Calculated properties

ordered Zr₀.₅Ti₀.₅SiN₂O (space group P1), superlattice, 1/1 stacking; PBEsol; formation energy per atom: -1.83 eV per atom
ordered Sc₀.₅Al₀.₅BN₂ (space group P3m1), superlattice, 1/1 stacking; PBE; electron band mass: 1.19 m_e
ordered InSe₀.₅S₀.₅, two-dimensional structure, bilayer, parallel stacking, Se above a hollow site; r2SCAN+D4 (remark: doubtful); CBM depth below vacuum: 4.65 eV
InGaAl2O6 (space group Pm), 2 + 2 superlattice; SevenNet-0 (machine-learned potential); bulk modulus: 145 GPa
CsRbCa2Y2Te6 (space group C2/m), 2 + 2 superlattice; PBE; mass density: 4.162 g/cm³; average nearest-neighbor distance ⟨d_NN⟩: 3.143 angstrom; lattice parameter a: 17.06 angstrom; cell length b: 4.751 angstrom; cell parameter along the c axis: 24.45 angstrom; conventional unit-cell parameter β: 90.04 degrees
Sb₂SeTe₂, two-dimensional structure, 2L, θ = 180°, Te atop Se; HSE06@PBE; calculated smallest direct gap: 0.737 eV
YInCl₂, two-dimensional structure, 2L, θ = 180°, Cl atop In; LDA (remark: doubtful); work function: 4.81 eV
CeYCu2Zn2P4 (space group Pm), 1 + 1 superlattice; LDA; total magnetic moment per atom: 0.08 Bohr magnetons per atom
ordered PtGe₀.₅Si₀.₅ (space group Pmc2₁); PBE; atomic volume: 16.1 A^3/atom
TaTiNb₂Re₄ (space group P2/m), superlattice, 1/1 stacking; r²SCAN; mass density: 15.16 g/cm³; average nearest-neighbor distance ⟨d_NN⟩: 2.707 angstrom; lattice parameter a: 2.771 angstrom; cell length b: 8.854 angstrom; cell parameter along the c axis: 5.245 angstrom; conventional unit-cell parameter β: 99.27 degrees
Hf₂Zn (space group I4/mmm); PBEsol; atomic volume: 19.0 A^3/atom
CsSnP (space group P63mc); PET-OMAD-S (machine-learned potential); formation energy per atom: -0.36 eV per atom